Simulation summary

orthorhombic Cu$_{2}$CaO$_{3}$ in Pmmn, orthorhombic, +1.5% [100] uniaxial strain by HSE06 → near-Fermi-level density of states (DOS, window half-width ≈ 0.4 eV) 0.202 states/eV per atom, E$_{strained}$ − E$_{unstrained}$ 1.360 meV per atom, uniaxial stress (tension positive) 2.373 GPa
trigonal MoNbSi$_{2}$C$_{4}$ in P3m1, trigonal, ordering with P3m1 symmetry, 30% of pairs unlike by WC (remark: doubtful: the average over energy may be far from the value at the Fermi level itself, and can even change the other way) → near-Fermi-level density of states (DOS, window half-width ≈ 0.4 eV) 0.444 states/eV per atom
triclinic C$_{9}$H$_{7}$Bi$_{3}$ in P$\bar{1}$, triclinic by rVV10 → near-Fermi-level density of states (DOS, window half-width ≈ 0.4 eV) 0.137 states/eV per atom
WMo2TaO8 in P2/m by PBEsol → near-Fermi-level density of states (DOS, window half-width ≈ 0.4 eV) 0.418 states/eV per atom
rhombohedral Cr$_{9}$W$_{4}$ in R$\bar{3}$m, rhombohedral, (0001) in-plane biaxial strain of -1.6% by HSE06 → near-Fermi-level density of states (DOS, window half-width ≈ 0.4 eV) 0.664 states/eV per atom, E$_{strained}$ − E$_{unstrained}$ 11.98 meV per atom, average in-plane normal stress (+ tensile, − compressive) -10.15 GPa
tetragonal In$_{2}$PdRh in P4/mmm, tetragonal, P4/mmm (form 1) before relaxation by LDA → near-Fermi-level density of states (DOS, window half-width ≈ 0.4 eV) 0.435 states/eV per atom
cubic ZnV$_{3}$ in Pm$\bar{3}$m, cubic, in the ferromagnetic phase by r²SCAN → near-Fermi-level density of states (DOS, window half-width ≈ 0.4 eV) 0.875 states/eV per atom, spin polarization around the Fermi energy -8.47 %, largest local magnetic moment (spin contribution) 0.528 μ_B
monoclinic InSn$_{2}$AgTe$_{4}$ in P2/m, monoclinic by PBEsol → near-Fermi-level density of states (DOS, window half-width ≈ 0.4 eV) 0.370 states/eV per atom